{"formula": "ordered BaGaTa0.5Nb0.5O5", "sg": "#2", "case": "biaxially strained by +2.4% in the (001) plane, cell otherwise fixed", "xc": "PET-OMAD-S (machine-learned potential)", "energy relative to the unstrained cell [meV/atom]": 12.72, "mean in-plane stress, positive in tension [GPa]": 5.790}
{"formula": "PdMn7", "sg": "Fm-3m", "case": "-3% biaxial strain in the (001) plane", "xc": "LDA", "remark": "doubtful", "energy relative to the unstrained cell [meV/atom]": 22.38, "mean in-plane stress, positive in tension [GPa]": -14.40}
{"formula": "zinc blende AlP", "sg": "#216", "case": "+1.5% (111) biaxial strain", "xc": "optPBE-vdW", "energy relative to the unstrained cell [meV/atom]": 5.243, "mean in-plane stress, positive in tension [GPa]": 2.652}
{"formula": "LuCuO2", "sg": "#166", "case": "+2% (10-10) biaxial strain", "xc": "PBEsol", "energy relative to the unstrained cell [meV/atom]": 9.873, "mean in-plane stress, positive in tension [GPa]": 5.409}
{"formula": "BaMg2O3", "sg": "#71", "case": "+0.8% (100) biaxial strain", "xc": "PET-OMat-S (machine-learned potential)", "energy relative to the unstrained cell [meV/atom]": 0.890, "mean in-plane stress, positive in tension [GPa]": 1.288}
{"formula": "CuAl", "sg": "#221", "case": "+0.8% (001) biaxial strain", "xc": "rSCAN", "remark": "doubtful: the k-mesh, or the interpolation on it, may be too coarse", "energy relative to the unstrained cell [meV/atom]": -1.603, "mean in-plane stress, positive in tension [GPa]": -2.788}
{"formula": "ordered Mg0.25Zn0.75Se0.5Te0.5", "sg": "#156", "case": "-3.6% (0001) biaxial strain", "xc": "r²SCAN", "energy relative to the unstrained cell [meV/atom]": 23.28, "mean in-plane stress, positive in tension [GPa]": -4.090}
{"formula": "chalcopyrite AgAlS2", "sg": "I-42d", "case": "+1% uniaxial strain along [001]", "xc": "PBEsol", "energy relative to the unstrained cell [meV/atom]": 0.237, "uniaxial stress, positive in tension [GPa]": 0.373}
{"formula": "V4NiPd", "sg": "Cmmm", "case": "+3% biaxial strain in the (001) plane, other dimensions held", "xc": "SevenNet-l3i5 (machine-learned potential)", "energy relative to the unstrained cell [meV/atom]": 27.27, "mean in-plane stress, positive in tension [GPa]": 10.47}
{"formula": "ordered In0.2Al0.8Sb", "sg": "#119", "case": "-0.8% (001) biaxial strain", "xc": "PET-OMAD-S (machine-learned potential)", "energy relative to the unstrained cell [meV/atom]": 0.892, "mean in-plane stress, positive in tension [GPa]": -0.589}
{"formula": "cubic BAs", "sg": "F-43m", "case": "-1% uniaxial strain along [001]", "xc": "PET-OMAD-S+D3(BJ) (machine-learned potential)", "energy relative to the unstrained cell [meV/atom]": 0.819, "uniaxial stress, positive in tension [GPa]": -2.012}
{"formula": "KCdSbCl6", "sg": "P312", "case": "-3% biaxial strain in the (0001) plane", "xc": "SevenNet-0+D3(BJ) (machine-learned potential)", "energy relative to the unstrained cell [meV/atom]": 5.270, "mean in-plane stress, positive in tension [GPa]": -0.884}
{"formula": "AuAgCl6", "sg": "#149", "case": "[0001], [1-100] shear strain component = +1.12%", "xc": "SCAN+rVV10", "energy relative to the unstrained cell [meV/atom]": 0.105, "shear stress [GPa]": 0.118}
{"formula": "ZnAl2O4 spinel", "sg": "Fd-3m", "case": "-1.5% uniaxial strain along [110]", "xc": "PBEsol", "energy relative to the unstrained cell [meV/atom]": 1.892, "uniaxial stress, positive in tension [GPa]": -4.281}
{"formula": "SiO2", "sg": "#14", "case": "-2.4% (001) biaxial strain", "xc": "r²SCAN", "energy relative to the unstrained cell [meV/atom]": 0.932, "mean in-plane stress, positive in tension [GPa]": -0.669}
{"formula": "chalcopyrite ZnGeP2", "case": "biaxially strained by +1% in the (110) plane, cell otherwise fixed", "xc": "SevenNet-0 (machine-learned potential)", "energy relative to the unstrained cell [meV/atom]": 1.945, "mean in-plane stress, positive in tension [GPa]": 1.483}